DFT results

With r2SCAN+rVV10, we obtain for orthorhombic As2 Ga1 Na1 Rb2 in No. 72 an energy separation between the two highest valence bands of 0.05 eV.
Calculations on rhombohedral ordered KI0.5Cl0.5 in No. 166 with r2SCAN+rVV10 yield an energy separation between the two highest valence bands of 0.00 eV.
Calculations on RbKIn2Te4 in I422 with r2SCAN+rVV10 yield an energy separation between the two highest valence bands of 0.00 eV.
With DFT (r2SCAN), we obtain for BaTiN2 in P4/nmm an energy separation between the two highest valence bands of 0.00 eV.
Calculations on C8H11FN6O7 in Cc with r2SCAN+rVV10 yield an energy separation between the two highest valence bands of 0.00 eV.
With r2SCAN+rVV10, we obtain for KNa2PrCl6 in R3 an energy separation between the two highest valence bands of 0.00 eV.
With r2SCAN+rVV10, we obtain for orthorhombic Ag1 K2 Nb1 S4 in No. 70 an energy separation between the two highest valence bands of 0.00 eV.
With DFT (r2SCAN), we obtain for MgAlNpO6 in P-31c an energy separation between the two highest valence bands of 0.36 eV.
With DFT (r2SCAN), we obtain for MgTiIrGa in F-43m an energy separation between the two highest valence bands of 0.00 eV.
With DFT (r2SCAN), we obtain for monoclinic Bi1 Cl3 K1 N1 O3 in No. 14 an energy separation between the two highest valence bands of 0.00 eV.
Calculations on rhombohedral Cl6 Li1 Na2 Tl1 in No. 146 with r2SCAN+rVV10 yield an energy separation between the two highest valence bands of 0.00 eV.
With DFT (r2SCAN), we obtain for pyrochlore mercury pyroantimonate an energy separation between the two highest valence bands of 0.00 eV.